Simulation summary

[DFT-r2SCAN] (100)-oriented AgBO2 surface (Cc): surface energy σ = 0.41 J m-2